First-principles data

With r²SCAN with HSE06 band edges, we obtain for Re_Zr in tetragonal zirconium dioxide [P4_2/nmc, tetragonal] (remark: such peaks were too low in GaN) a photoluminescence peak energy for radiative recombination of a conduction-band electron with the defect in charge state +2 of 2.14 eV.
Calculations on the reaction NH2* + EtOH → OEt* + NH3 (EtOH = ethanol) on a-Si3N4 surface bearing 4.3 NH2 groups and 4.3 NH groups per nm² (1.16 nm² periodic slab model) with r²SCAN+rVV10 (remark: not checked against measurements; its edge-sharing tetrahedra may be unusually reactive; one patch of a glass that a learned potential made; the slab has a lower form) yield a reaction energy from the separated reactants to the adsorbed products of -1.24 eV, a ΔE_rxn (separated reactants → separated products) of -0.73 eV and a ΔE_des (gaseous product) of 0.51 eV.
Calculations on the reaction H2O(g) → OH* + H* (dissociative adsorption; OH goes to the In atom and H to the P atom) at two top atoms that surface each other across a trough (bare In and bare P) on pristine (110) facet of InP (computational cell spanning 1.47 nm^2) with r²SCAN+rVV10 (remark: its k-points omit Γ, so the gap may be too wide) yield a highest occupied orbital energy E_HOMO of the unreacted slab (vacuum level at zero) of -5.61 eV and a vacuum-aligned lowest empty level of the slab before the surface reaction of -3.66 eV.
With RPBE, we obtain for N at the coincidence interface of Ru(0001) with Ti(0001) (one solute atom per 1.01 nm², matched at 16:13 surface cells, rotated by 13.9°, Ti strained by 2.2% and 2.2%) (remark: the same calculation in r2SCAN missed its lab check; an idealized interface, with no sites tried inside the Ti; the conductor would break within itself first) a solute-induced change in the work of separation per solute atom in the Rice-Wang model, solute on the Ti side after fracture (negative = embrittling) of -1.23 eV.
Calculations on Ta vacancy in Al3Ta [I4/mmm] (D022 structure) with r²SCAN + dilute-defect thermodynamics (remark: this method missed its lab check on diffusion in compounds) yield an apparent defect formation energy at 300 °C, stoichiometric composition of 1.41 eV, an effective defect formation energy E_f,eff from the local Arrhenius slope of concentration at 300 °C, off-stoichiometric with 0.2 at.% excess Al of 0.00 eV and an effective defect formation energy E_f,eff from the local Arrhenius slope of concentration at 300 °C, off-stoichiometric with 0.2 at.% excess Ta of 2.47 eV.
With r²SCAN+rVV10, we obtain for AlN in the flat-layer P6_3/mmc-type hexagonal structure (planarity imposed), 41.7% of cation sites occupied by In (zero pressure, one Al28In20N48 SQS) a mean Bader charge on Al atoms of 2.50 e, a mean Bader charge on In atoms of 1.63 e and a mean Bader charge on N atoms of -2.14 e.
Calculations on oxygen-deficient Sc-doped rutile TiO2 (2 Ti-site Sc and 1 O vacancy in 8 f.u.) (lowest arrangement found, (110) film clamped to the lattice of IrO2, space group Imm2, the ideal rutile cell's axes a ≤ b) with r²SCAN+rVV10 (remark: this method missed its lab check; for one orientation of the dopants; r2SCAN+rVV10 missed a lab check of how strain shifts anatase's soft mode; undoped rutile TiO2 comes out much too soft) yield a frequency of the soft mode polarized along a of 217 cm-1, a frequency of the soft mode polarized along b of 217 cm-1, a soft-mode frequency (E ∥ c) of 95 cm-1, a soft-mode dielectric strength normalised to the sum over all polar phonons (E ∥ a) of 0.14, a soft-mode fraction of the ionic dielectric constant along b of 0.14 and a Δε_soft/ε_ion along c of 0.26.
With CCSD(T)//ωB97X-D3(BJ), we obtain for the dissociative attachment process e + GeFCl2 → Cl + GeFCl⁻ in the gas phase (remark: not checked against measurements) a thermochemical threshold at 0 K of 0.65 eV.
With PBEsol on r²SCAN+rVV10 geometries, we obtain for anatase TiO2 co-doped with 1 Zn substituting for Ti and 2 interstitial H per 8 formula units (most stable of the configurations tested, unstressed, P1 space group, axes in the ideal anatase setting with a ≤ b) (remark: not checked against measurements) a site-averaged aa component of the O Born effective charge tensor of -3.03 e, a mean Born effective charge Z*_bb of O of -3.04 e, a mean cc component of the Born effective charge tensor of O of -2.48 e, a site-averaged aa component of the H Born effective charge tensor of 0.82 e, a mean Born effective charge Z*_bb of H of 0.84 e and a mean cc component of the Born effective charge tensor of H of 0.40 e.
Calculations on Te_O in monoclinic hafnia [P2_1/c, monoclinic] (O site with 4 Hf ligands, mean bond length 2.20 Å, net spin moment 1 μB when the charge is +5 and 0 μB when it is +4, metastable geometry at charge +4) with DD-r²SCAN (remark: it has rearranged away from the named sites; one charge is never the lowest (negative U); an unsure charge correction) yield an offset ΔQ of the potential energy curve minima for charge states +5 and +4 of 3.28 amu^½ Å and a maximum displacement of any atom between the q = +5 and q = +4 geometries of 0.25 angstrom.
Calculations on B2H6(ads) on clean Ta(110) (coverage 0.81 per nm², reacted: split into 2 × BH2 (on Ta) and 2 × H (on Ta), 4 B-H bonds opened) with r²SCAN+rVV10 yield a shortest B_ads–Ta_surf bond distance of 2.28 angstrom and a shortest H_ads–Ta_surf bond distance of 1.95 angstrom.
Calculations on the cleavage of the Si–O bond by H3PO4 in water for the SiF3-OGe(OH)3 cluster model of oxidized SiGe (3 additional explicit water molecules, 1 M etchant, associative mechanism) with r²SCAN-D4/SMD//B3LYP-D4 (remark: this method missed its lab check) yield a relative Gibbs energy of the pre-reactive complex (25 °C, separated reactants as zero) of 9.7 kJ/mol, a Gibbs energy change from the separated reactants to the first intermediate (adduct) at 25 °C of 2.1 kJ/mol, a G(TS2) − ΣG(isolated reactants) for the Si–O bond-forming step at 25 °C of 16.0 kJ/mol, a free energy of intermediate 2 (an adduct) with respect to the isolated reactants at 25 °C of 7.9 kJ/mol, a relative Gibbs energy of the third transition state (hydrogen transfer, 25 °C, separated reactants = 0) of 16.0 kJ/mol and a ΔG(INT3, adduct) vs. separated reactants at 25 °C of 16.0 kJ/mol.
With hybrid DFT (HSE06), we obtain for a silicon vacancy close to the Si(110)/SiO2 interface (Δz = 6.7 Å into Si from interface 1, site with coordination 4 (all Si)) (remark: one site in one model; one charge is only metastable; a nearby site is lower; a lower state of another sort isn't counted; this method missed its lab check) a +2/+1 trap level above the silicon valence band edge of -0.25 eV, an E_CBM(Si) − ε(+2/+1) of 1.38 eV, a (+2/+1) charge transition level above the VBM of amorphous SiO2 of 3.30 eV and an E_C − E_t (+2/+1, a-SiO2) of 4.17 eV.
Calculations on Ir(CH2CHCH2)2(a) → Ir(CH2CHCH2)(CH2CHCH)(a) + H(a) on the Ir(211) facet with rev-vdW-DF2 yield a d(C–H) at the transition state for the bond being cleaved of 1.52 angstrom, an abs(ν_imag) at the TS, rigid slab of 793 cm-1, a net QTAIM charge on the adsorbate in the transition state of -0.14 e and a zero-point vibrational energy correction to the forward reaction barrier of -0.12 eV.
With r²SCAN+rVV10//rev-vdW-DF2, we obtain for adsorbed CCHCHCHC on Ru(0001) (remark: the same calculation in rev-vdW-DF2 missed its lab check) a ΔE_f [CH4(g)/H2(g) reference] of 4.27 eV.
With r²SCAN+rVV10//rev-vdW-DF2, we obtain for SiH3OC(CH3)(CHC(CH3)(O)) on CoSi2(111), Si termination (remark: the same calculation in rev-vdW-DF2 missed its lab check on binding energies; a lower, chelated state may have been missed) a Gibbs adsorption energy within the harmonic approximation at 200 °C and 10 Pa of 0.04 eV, a Gibbs adsorption energy within the harmonic approximation at 300 °C and 10 Pa of 0.33 eV and a Gibbs adsorption energy within the harmonic approximation at 400 °C and 10 Pa of 0.63 eV.
Calculations on an O atom (bonded to 4 In; 3.71 Å from the defect) at interstitial H (charge -1; as H on metal; nearest metals In at 1.8 Å, In at 2.0 Å, In at 2.2 Å, In at 3.0 Å and In at 3.4 Å) in non-crystalline In2O3 with DFT (r2SCAN) (remark: not checked against measurements; a learned potential made the glass; usually not the lowest form at this charge; includes a lasting rearrangement of the glass; without the cell's charged background, about 0.2 eV higher per unit of positive charge; with the core hole its sign may differ) yield an O 1s binding energy shift without final-state effects, relative to the O average in the defect-free film of 0.19 eV and an O 1s binding energy shift in the initial-state approximation, relative to the same atom without the defect of -0.02 eV.
Calculations on an isolated pair of neutral N and Ca atoms (lowest electronic state found, relative to the separate atoms) with scalar-relativistic PBE0 (remark: not checked against measurements) yield an interaction energy ΔE_int at 0.9 Å of 39.15 eV, an interaction energy ΔE_int at 1 Å of 22.44 eV, an interaction energy ΔE_int at 1.1 Å of 13.02 eV, an interaction energy ΔE_int at 1.2 Å of 7.559 eV, an interaction energy ΔE_int at 1.3 Å of 4.196 eV and an interaction energy ΔE_int at 1.4 Å of 1.956 eV.
Calculations on bis(cyclopentadienyl)dihydridomolybdenum adsorbed on a full inhibitor layer of acetic acid (bound by AcOH → C2H3O* + O* + ½ H2; 3.9 per nm²), less one molecule per cell, on pristine Mo(110) (1.54 nm² periodic slab model) with r²SCAN+rVV10 (remark: not checked against measurements) yield an adsorption energy for molecular (undissociated) adsorption, negative if favorable of -1.20 eV.
Calculations on a near-interface Si dangling bond with three C neighbours in SiO2 on the polar 4H-SiC surfaces (0.8 Å into the 4H-SiC from interface 1, the Si face, (0001), of 4H-SiC against SiO2, total charge 0, reaction: Si• + NH3 → Si-NH2 + H) with hybrid DFT (HSE06) (remark: one path at one site in one model; an end point may not be fully relaxed; not checked against measurements) yield an energy of the final state with respect to the neutral dangling bond plus free NH3 of 2.21 eV.
Calculations on the jump of one solute Ta atom into a neighboring Cu vacancy in cubic copper [Fm-3m, cubic] (2.53 Å hop along (0, 0.5, 0.5) in fractional coordinates) with PBEsol + a wind-force scattering model (remark: the same calculation in r2SCAN missed its lab check; may depend on the cell's size) yield a wind effective valence times resistivity, K, with the current parallel to the atomic jump (negative sign for a wind force along the electron flow) of -579 μΩ-cm.
With LAK on r²SCAN geometries, we obtain for β-Ga2O3 (C2/m) with Ta on 8.33% of the Ga sites (3.2×10²¹ cm⁻³) (periodic array of neutral dopants, site beside 6 O, at the undoped r2SCAN lattice, no spin-orbit coupling) (remark: not checked against measurements; dopant states pin the Fermi level, so the carrier count is an estimate) a Ta-projected weight of the conduction-band edge of 16 % and a spin splitting at the bottom of the conduction band (E_minority − E_majority) of 0.184 eV.
Calculations on the gas-phase dissociative electron attachment e⁻ + MeNO2 → CH2NO2 + H⁻ (parent molecule: nitromethane) with r²SCAN-D4//ωB97X-D3(BJ) (remark: not checked against measurements) yield a thermochemical threshold at 0 K of 3.36 eV.
Calculations on MoCl5 adsorbed on a full inhibitor layer of ethanethiol (bound by EtSH → C2H5S* + ½ H2; 6.1 per nm²), less one molecule per cell, on pristine W(110) (1.48 nm² periodic slab model) with transition-state theory on optB88-vdW//r²SCAN+rVV10 (remark: not checked against measurements; the inhibitors move aside, over an unknown barrier; with estimated vibrations) yield an Arrhenius activation energy for molecular desorption (400 °C) of 3.61 eV, a log10 of the rate constant for non-dissociative desorption in s⁻¹ at 250 °C of -16.2, a log10 of the rate constant for non-dissociative desorption in s⁻¹ at 400 °C of -8.4 and a log10 of the rate constant for non-dissociative desorption in s⁻¹ at 550 °C of -3.5.
With scalar-relativistic MP2, we obtain for the isolated neutral Kr–Mo diatomic system (energy: CM frame, scattering: classical, potential: repulsive part, state: lowest found) (remark: not checked against measurements; less sure, as one determinant describes the pair poorly) a transport cross section at 100 eV of 4.88 Å², a transport cross section at 300 eV of 3.04 Å², a transport cross section at 1000 eV of 1.61 Å² and a transport cross section at 3000 eV of 0.842 Å².
With HSE06 ΔSCF on r²SCAN geometries, we obtain for Ga on Si's site next to P on Si's site in alpha-quartz SiO2 [P3221] (charge 0, atom: P with 4 O at 1.49 to 1.55 Å, part of the defect) (remark: such values missed their lab check, which had only other elements) a P 2p BE shift referenced to the phosphorus-on-silicon defect with charge +1 of -1.43 eV.
With r²SCAN+rVV10, we obtain for one Pb atom on free-standing graphene with a four-atom hole (one C and its three neighbours) (remark: this method missed its lab check) an E_bind at the most favourable binding site, free-atom reference, positive when bound of 1.98 eV, a transition-state energy relative to the isolated atom, for passage through the sheet of 0.08 eV, an energy of the Pb atom at its global minimum site, bulk Pb as reference of 1.12 eV, an energy change on moving one Pb atom from the bulk to the transition state for crossing the sheet of 3.18 eV, a most favourable site energy, adatom on the perfect sheet taken as zero of -1.51 eV and a ΔE_TS for passing through the sheet (ref. adatom on pristine sheet) of 0.55 eV.
Calculations on a 2-atom Ta cluster on TiN(111), with a full layer of O in the places of the next N (lowest form found, unreacted with the surface) with DFT (PBEsol) (remark: the same calculation in r2SCAN+rVV10 missed its lab check; rests on an intact structure that is metastable against reacting with the surface; an idealized termination) yield an average adatom–adatom binding energy per atom of the cluster, isolated-adatom reference (positive = attractive) of -1.15 eV, a ΔE for detaching one adatom to infinite separation on the surface of -2.29 eV, an E_form per atom (vs. bulk metal) of 3.30 eV and a per-atom atomisation energy of the adsorbed cluster into gas-phase atoms, leaving the clean slab of 5.63 eV.
Calculations on sulfur on Al sites in the RuAl(110) / Ta-terminated WC-type TaN(0001) coincidence interface (areal solute density 1/1.51 nm⁻², commensurate 6:10 surface cells, θ = 24.7°, ε(TaN) = 1.6%, -0.5%) with DFT (r2SCAN) (remark: not checked against measurements; an idealized interface, with no sites tried inside the TaN) yield a lowest segregation energy, referenced to a substitutional site in bulk RuAl (negative values favour segregation) of -1.13 eV.
Calculations on one Cl atom filling a single Nb vacancy 4.1 Å beneath the Si-terminated (10-12) facet of NbSi2 (Cl does not stay on-site when relaxed) with RPBE on rescaled rev-vdW-DF2 geometries (remark: the same calculation in rev-vdW-DF2 missed its lab check on pure metals) yield a formation energy of substitutional Cl on the Nb site relative to HCl(g) − 1/2 H2(g) and Nb(s) of 6.12 eV.
With DFT (PBEsol), we obtain for vacancy-mediated nitrogen diffusion on the oxygen sublattice in rhombohedral LAO [R-3c, rhombohedral] (path: the lowest for long-range travel, charge +1) (remark: an unconfirmed saddle; not checked against measurements) a migration barrier of 1.28 eV.
With PBEsol on rescaled r²SCAN geometries, we obtain for a free-standing 0.43 nm diameter [100] nanowire of orthorhombic Ru2Si [Pnma, orthorhombic] (6 atoms per unit cell, composition Ru4Si2) (remark: not checked against measurements) an energy ΔE above the bulk crystalline phase (T = 0 K) of 2.217 eV per atom and an excess energy per unit nominal surface area at 0 K of 2.99 J/m².